Calculated properties

When triclinic As4S3O (P1) (-1.5% (001) biaxial strain) is calculated with rVV10, the calculated E_g^dir is 0.378 eV. We ran BEEF-vdW on FeGa3 (P42/mnm) and found that its calculated E_g^dir is 0.726 eV.